{"compound": "ferroelectric LiTaO3", "space_group": "R3c", "system": "vanadium (V, which isn't a vacancy) on Li's site", "method": "HSE", "remark": "this method missed its lab check on levels", "300 K emission peak width (FWHM) for capture of a CBM electron by the +3 charge state [eV]": 0.77}
{"compound": "interstitial H atom in amorphous InGaSnZnO of composition In:Ga:Sn:Zn = 2:1:1:2", "system": "N = 145 atoms, sample 6, EF − E_CBM = 0, with respect to ½H2", "method": "HSE06 (relaxed in HSE06)", "remark": "a learned potential made the glass; not checked against measurements; includes a lasting rearrangement of the glass", "defect formation energy at the lowest-energy site (q = -1, OH beside two trapped electrons) [eV]": 0.27}
{"compound": "diamond-cubic Ge", "space_group": "Fd-3m", "system": "Co on Ge's site, at the measured lattice, charge 0, spin 1/2, about C3v symmetry, nucleus: Ge with 4 Ge at 2.45 to 2.47 Å, 3.97 Å from the atom with the most spin, mean of 6 alike", "method": "HSE", "remark": "may be spin-contaminated; the isotropic part lacks core polarization", "⁷³Ge principal hyperfine coupling constant of smallest magnitude [MHz]": -2.41, "⁷³Ge principal hyperfine coupling constant of intermediate magnitude [MHz]": -6.63, "⁷³Ge A-tensor eigenvalue of largest magnitude [MHz]": -7.35}
{"compound": "Si3N4 on (111) silicon", "system": "N vacancy (charge 0; spin moment 1 μB; 1.2 Å into the amorphous Si3N4 from the interface; nearest its centre are Si at 1.6 Å, Si at 1.8 Å and Si at 2.2 Å) in a stack", "method": "PBEsol on HSE06 geometries", "remark": "atoms' shifts narrowly missed their lab check; one small model of the interface", "defect-induced N 1s BE shift without final-state effects (one atom 3.0 Å from the defect center, lower signed value of the 2 site types there) [eV]": 0.00, "defect-induced initial-state N 1s binding-energy shift for one atom 3.0 Å from the defect center (higher-valued of 2 site types at that distance) [eV]": 0.14, "initial-state contribution to the defect-induced Si 2p binding-energy shift of an atom 3.1 Å from the defect's center [eV]": 0.15, "initial-state contribution to the defect-induced N 1s binding-energy shift of an atom 3.2 Å from the defect's center [eV]": -0.06, "initial-state contribution to the defect-induced N 1s binding-energy shift of an atom 3.4 Å from the defect's center [eV]": -0.07, "initial-state contribution to the defect-induced Si 2p binding-energy shift of an atom 3.4 Å from the defect's center [eV]": 0.16}
{"compound": "monoclinic HfO2", "space_group": "P21/c", "system": "Zr on Hf's site next to interstitial Cu, charge +1, atom: Zr with 7 O at 2.00 to 2.37 Å and 1 Cu at 2.70 Å, part of the defect", "method": "PBEsol ΔSCF on r2SCAN geometries", "remark": "such values missed their lab check, which had only other elements", "Zr 3d core-level binding energy shift relative to substitutional Zr on the Hf site in charge state 0 [eV]": 0.14}
{"compound": "shorted parallel-plate capacitor made of (0001)-oriented WZ Al0.86B0.14N and (111)-oriented, vanadium-terminated VN electrodes", "system": "8 cation planes thick, ordered alloy with zigzag chains of the rarer cation, rock-salt VN strained to fit the film, single domain, at the interface that the polarization points toward", "method": "r2SCAN+rVV10", "remark": "not checked against measurements; an interface reacted; the film reconstructed here", "areal density of N(film)–V(electrode) contacts [per nm²]": 5.4, "minimum d(N–V) across the interface (film N, electrode V) [angstrom]": 2.02, "avg. contact length, film N to electrode V [angstrom]": 2.06, "areal density of Al(film)–V(electrode) contacts [per nm²]": 21.5, "minimum d(Al–V) across the interface (film Al, electrode V) [angstrom]": 2.63, "avg. contact length, film Al to electrode V [angstrom]": 2.86}
{"compound": "SiHCl3 on Si-terminated TaSi2(10-12) with 6.5 I atoms per nm² preadsorbed", "system": "surface cell area 1.53 nm²", "method": "rev-vdW-DF2", "remark": "the surface itself rearranges; an adsorbed state may be short-lived; the search may have missed a lower arrangement of the layer", "net QTAIM charge on the adsorbate [e]": -0.03, "adsorption-induced work function change [eV]": 0.08, "largest harmonic frequency of the adsorbed species [1/cm]": 2236}
{"compound": "gas-phase dissociation Ge(hmds)2 → Ge(hmds) + hmds", "system": "hmds: bis(trimethylsilyl)amido", "method": "r2SCAN-D4//ωB97X-D3(BJ)", "remark": "not checked against measurements", "0 K bond dissociation energy [eV]": 3.32}
{"compound": "hydroxylated α-Al2O3(0001) slab bearing 15.3 bridging OH per square nanometer of surface", "system": "band of the Al-O stretch of OH bonded to two Al and Hf (one mode per cell) at the reacting site before the step O-HfCl3* + H2O → O-HfCl2(OH)* + HCl (earlier: HfCl4 binds at O-H and loses Cl as HCl), cell area 1.4 nm²", "method": "r2SCAN+rVV10", "remark": "such values missed their lab check in r2SCAN+rVV10; less sure, as it couples to atoms that were held", "harmonic frequency [1/cm]": 631, "harmonic wavenumber with deuterium substituted for hydrogen [1/cm]": 597}
{"compound": "N2H4(ads) → NH2NH(ads) + H(ads) on Ru(10-15) at an O precoverage of 8.9 nm⁻²", "system": "surface cell area 1.35 nm²", "method": "r2SCAN+rVV10//rev-vdW-DF2", "remark": "the same calculation in rev-vdW-DF2 missed its lab check on clean surfaces' barriers; the layer rearranges into a higher form than its reference, and a lower one may exist; the search may have missed a lower arrangement of the layer; any barrier to entering the layer is left out", "apparent activation energy relative to the gas-phase reactant [eV]": -0.96}
{"compound": "trigonal W2C", "space_group": "P-31m", "system": "lanthanum diffusing by the vacancy mechanism, W-site species + V_W pair, chemical-potential range cut off by elemental precipitation or spontaneous vacancies, stability against other compounds not imposed", "method": "PBEsol on r2SCAN geometries", "remark": "the same calculation in r2SCAN missed its lab check; diffusion in real samples may be far faster", "Q with thermal equilibrium vacancies (W-rich limit) [eV]": 3.99, "Q with thermal equilibrium vacancies (C-rich limit) [eV]": 3.88}
{"compound": "rock salt Zn0.67Mg0.33O with Se on 2.08% of the anion sites", "system": "stress-free, one quasi-random Zn32Mg16O47Se cell", "method": "GGA-PBEsol", "remark": "the same calculation in r2SCAN+rVV10 missed its lab check", "energy difference from the wurtzite phase, E − E_wurtzite [meV per formula unit]": 104.1}